{"compound": "NiFeZrHf", "space_group": "Amm2", "method": "RPA@r2SCAN", "formation enthalpy [eV/atom]": -0.24}
{"compound": "SnBa6GeO2", "space_group": "Pmma", "system": "m/n superlattice, m = 2, n = 2", "method": "SOGGA", "formation enthalpy [eV/atom]": -1.42}
{"compound": "YSn", "space_group": "Cmcm", "method": "DFT-r2SCAN", "formation enthalpy [eV/atom]": -0.87}
{"compound": "Cd2Pb2S3Se", "space_group": "R3m", "method": "DFT-PBEsol", "formation enthalpy [eV/atom]": -0.52}
{"compound": "WV4Al", "space_group": "F-43m", "method": "MACE-MPA-0 (machine-learned potential)", "formation enthalpy [eV/atom]": 0.01}
{"compound": "CdMgMo6", "space_group": "P-4m2", "system": "m/n superlattice, m = 2, n = 2", "method": "DFT-r2SCAN", "formation enthalpy [eV/atom]": 0.31}
{"compound": "CdNiPtZr", "space_group": "F-43m", "method": "MACE-MPA-0 (machine-learned potential)", "formation enthalpy [eV/atom]": -0.51}
{"compound": "lead hafnate", "space_group": "Amm2", "method": "DFT-PBEsol", "formation enthalpy [eV/atom]": -2.56}
{"compound": "V3Ti", "space_group": "P4/nmm", "method": "r2SCAN+D3(BJ)", "formation enthalpy [eV/atom]": 0.04}
{"compound": "SnPb3SeSTe2", "space_group": "Cm", "system": "m/n superlattice, m = 1, n = 1", "method": "MACE-MPA-0 (machine-learned potential)", "formation enthalpy [eV/atom]": -0.44}
{"compound": "VTi4", "space_group": "I4/m", "method": "DFT-PBEsol", "formation enthalpy [eV/atom]": 0.08}
{"compound": "GaAlSSe2", "space_group": "Pmm2", "system": "m/n superlattice, m = 2, n = 2", "method": "DFT-PBEsol", "formation enthalpy [eV/atom]": -0.71}